Calculated properties

free-standing (100) slab of antipolar orthorhombic (Pbca) ZrO2 with 7 cation layers, hkl relative to a 10.1 Å × 5.3 Å × 5.1 Å cell, unpassivated
functional: PBEsol on r2SCAN+rVV10 geometries
remark: not checked against measurements
magnitude of the vacuum-level step across the film: 0.19 eV

NiSi2 (space group No. 225), Cu_Ni defect, element-rich limits at μi = μi(pure element) or where a vacancy formation energy reaches zero, other compounds neglected
functional: PBEsol on r2SCAN geometries
remark: not checked against measurements
Cu impurity formation energy in the Ni-rich limit, referenced to bulk Cu: 1.90 eV
Cu impurity formation energy in the Si-rich limit, referenced to bulk Cu: 0.55 eV

CdTe, nearest-neighbor H_i–V_Te pair, lowest-energy structure taken separately for each charge
functional: r²SCAN
remark: not checked against measurements
lowest principal value of the force dipole tensor at defect charge q = -1, Fermi level at the top of the valence band (positive when it dilates the crystal): -12.6 eV
P2 (principal elastic dipole components ordered P1 ≤ P2 ≤ P3, positive = expansive), q = -1, EF = E_VBM: -12.4 eV
highest principal component of the elastic dipole tensor, P_max (charge state -1, Fermi level at the valence band maximum, positive for expansion of the host): -6.9 eV

amorphous phase of In-Ga-Zn-O with 3:1:1 cation stoichiometry, In atom (bonded to 4 O and 1 H; to 5 O without the defect; 1.80 Å from the defect) at an O vacancy with one H 2.1 Å away (charge -1; as H on metal; the missing O was bonded to 1 In and 3 Zn; the metals nearest to the vacant site are Zn at 1.6 Å, Zn at 1.9 Å, In at 2.0 Å, Zn at 2.7 Å and Zn at 3.3 Å)
functional: LAK on r2SCAN geometries
remark: such values missed their lab check, which had only other elements; a learned potential made the glass; it may ionize in a larger cell; metals trap two of the electrons, and in HSE06 such forms are almost never as stable as charge +1
¹¹⁵In C_Q: -288 MHz

additional N atom in a-Ti35Al15N50, avg. over cells, w/o ZPE
functional: RPBE on rescaled r2SCAN geometries
remark: not checked against measurements; an unconverged hop may be higher; exchange with the host's own atoms wasn't searched, and may be easier; for H in metallic glasses such barriers are mostly above the measured ones; a learned potential made the glass
permeability activation energy EΦ per atom referenced to N2(g): 1.64 eV
diffusion energy barrier: 3.14 eV

β-Si3N4(0001) with 6.0 NH2 and 6.0 NH per nm², band of the Mo-N stretch of N bonded to two C and Mo (mixed with the skeletal bend at C bonded to three C and N; the lower in wavenumber of 2 such; one mode per cell) at the reacting site after the step N-H* + Mo(NtBu)2(NMe2)2 → N-Mo(NtBu)2(NMe2)* + HNMe2, 1.5 nm² cell
functional: rev-vdW-DF2
remark: such values missed their lab check in r2SCAN+rVV10; the product may have lower forms; less sure, as it couples to atoms that were held
harmonic frequency: 526 cm^-1

TaSi2 (space group No. 180), free-standing 1.75 nm thick (0001) film, 8-atomic-layer-thick film
functional: RPBE on rescaled r2SCAN geometries
remark: not checked against measurements
per-atom excess energy E_exc vs. bulk (0 K): 0.230 eV/atom
excess energy normalized by the nominal surface area at 0 K: 2.19 J/m^2

reaction PtO(MeCp)* → Pt(MeCp)* + O* on Pt(111)
functional: optB88-vdW//rev-vdW-DF2
remark: this method puts whole depositions too far uphill; an adsorbate's ring lies on the surface, and has nearly left its metal
reaction energy E_rxn, non-interacting separate adsorbates: -0.41 eV